DFT results

At the DFT (PBEsol) level, hexagonal CsZnP (P63/mmc) shows a hole conductivity effective mass (directional harmonic mean) of 0.187 m₀, a GH of 26.11 GPa, a VRH-averaged elastic modulus E of 63.87 GPa, a c11 of 99.32 GPa and a c12 of 28.84 GPa.